Simulation summary

ordered BiGa0.5Al0.5O3 [R3, no. 146]
functional: r2SCAN+rVV10
magnetization M: 0.00 μB/atom

KIF4 [I4/mcm]
functional: r2SCAN+rVV10
magnetization M: 0.00 μB/atom